{"formula": "GaN", "case": "interstitial Pt atom, charge +3, spin 1/2, about C1 symmetry, nucleus: Ga with 4 N at 1.82 to 2.08 Å and 1 Pt at 2.40 Å, 2.4 Å from the atom with the most spin", "xc": "r2SCAN on HSE06 geometries", "remark": "this charge is never the stable one", "nuclear quadrupole coupling constant (NQCC) of gallium-69 [MHz]": -59.1, "Voronoi atomic spin population ρ [electrons]": -0.004}
{"formula": "monoclinic Ga2O3", "case": "Au-on-Ga substitution, charge -1, spin 1/2, on the Ga site with 6 O at a mean 2.00 Å, about C1 symmetry, nucleus: Ga with 6 O at 1.94 to 2.10 Å, 3.16 Å from the atom with the most spin", "xc": "r2SCAN on HSE06 geometries", "nuclear quadrupole coupling constant (NQCC) of gallium-69 [MHz]": 13.5, "Voronoi atomic spin population ρ [electrons]": -0.001}
{"formula": "monoclinic InGaZnO4", "sg": "No. 10", "case": "pair made of a W-on-In substitution and a vacancy on the Ga sublattice, Ga and Zn ordered in rows, charge -1, spin 1/2, on the In site with 6 O at a mean 2.19 Å, about C1 symmetry, nucleus: Ga with 5 O at 1.85 to 2.15 Å, 3.67 Å from the atom with the most spin", "xc": "PBEsol on HSE06 geometries", "remark": "sensitive to the k-mesh", "nuclear quadrupole coupling constant (NQCC) of gallium-69 [MHz]": 16.0, "Voronoi atomic spin population ρ [electrons]": 0.002}